Computed values

Within r2SCAN+rVV10 with HSE06 band edges, the N_S defect in monoclinic Rb3Ac2BiS6 [C2/m] (8j site at (0.23, 0.34, 0.71)) is found to have a transition level above valence band (+3/+2) of 0.57 eV, a transition level below conduction band (+3/+2) of 3.19 eV, a transition level above valence band (0/-1) of 0.93 eV and a transition level below conduction band (0/-1) of 2.83 eV.
The (01-1) surface of Zr2MoO6 [P-1] (ending in O over O and Zr2MoO2, from the bulk band edges) was studied in r2SCAN+U, where its ionization energy equals 6.28 eV.
tetragonal YAu2Si2(101) [I4/mmm] (top layer a half layer of Y, then Au) was studied in r2SCAN, where its outer atoms move out from slab middle (Y) equals -0.41 Å.
Within r2SCAN with HSE06 band edges, the O_i defect in orthorhombic Sn3GeO8 [Immm] (defect formation energy minimized over growth conditions) is found to have a formation energy with Fermi level in mid gap of 3.58 eV.
The S_B defect in tetragonal Ag2GaBS4 [I-4] (defect formation energy minimized over growth conditions) was studied in r2SCAN with HSE06 band edges, where its formation energy with Fermi level in mid gap equals 2.64 eV.
orthorhombic La2BiCuS5(101) [Pnma] (top layer a half layer of S, then S) was studied in r2SCAN, where its theoretical gap at face equals 0.54 eV.
Within HSE06, N diffusing interstitially in InP (+1 charge state, unpaired electrons: 2) (remark: If the spin changes on the way, to 0 unpaired electrons, the barrier in r2SCAN could be as low as 1.08 eV; If the spin changes on the way, to 0 unpaired electrons, the barrier in HSE06 could be as low as 1.18 eV) is found to have a migration barrier (in all three dimensions) of 1.66 eV.
The (110) surface of Er2Ru3Ge5 [Ibam] (ending in Ge over 2 Ru) was studied in r2SCAN, where its work function equals 4.62 eV.
The As_S defect in orthorhombic HfP2S6 [Fdd2] (16b lattice site, (x, y, z) = (0.01, 0.23, 0.17), growth limit where this defect forms most easily) was studied in r2SCAN+rVV10 with HSE06 band edges, where its formation energy with Fermi level in mid gap equals 1.66 eV.
Within r2SCAN, rock-salt HoSe(110) [Fm-3m] (top layer a half layer of HoSe, then HoSe) is found to have an outer atoms move out from slab middle (Ho) of -0.39 Å and an outer atoms move out from slab middle (Se) of 0.16 Å.
The V_S defect in orthorhombic Ag2HgSiS4 [Pmn21] (at (0, 0.39, 0.87), Wyckoff 2a) was studied in HSE06 (remark: further charges may be stable), where its transition level above valence band (+2/0) equals 0.64 eV and its transition level below conduction band (+2/0) equals 1.02 eV.
Within r2SCAN, tetragonal Ba5In2Bi(001) [I4/mcm] (top layer Bi, then 2 Ba and, on the other side, top layer 2 Ba, then BaIn2) is found to have a mean surface energy of 0.40 J/m² and a mean tensile surface stress averaged over directions of 0.0 N/m.
Within r2SCAN, the (01-12) surface of NiFe(PO4)2 [R3] (ending in O over O and O and, on the other side, ending in 2 Ni over 2 O) is found to have a mean surface energy of 0.59 J/m² and a mean tensile surface stress averaged over directions of 0.4 N/m.
The K_Ba defect in orthorhombic perovskite BaTiO3 (defect formation energy minimized over growth conditions) was studied in r2SCAN with HSE06 band edges (remark: further charges may be stable; By its imaginary polar vibration the perfect crystal would distort at 0 K, and these numbers are for the undistorted form), where its formation energy with Fermi level at valence band top (charge -1) equals 1.91 eV.
Within r2SCAN, the As_Si-C_i complex in Si is found to have a transition level above valence band (+1/0) of 0.45 eV and a transition level above valence band (0/-1) of 0.58 eV.
The (001) surface of Ag4P2S7 [C2/c] (ending in Ag over S, from the bulk band edges) was studied in HSE06, where its electron affinity equals 3.52 eV.